First-principles data

According to PBEsol, a (1 0 0) slab of YNi2Si2 (yttrium nickel silicide) [I4/mmm] (slab thickness = 3.9 Å) has a surface formation energy of 2.0 J/m². According to MACE-MPA-0 (machine-learned potential), InAlN2 [R3m] has a formation enthalpy of -0.6 eV per atom.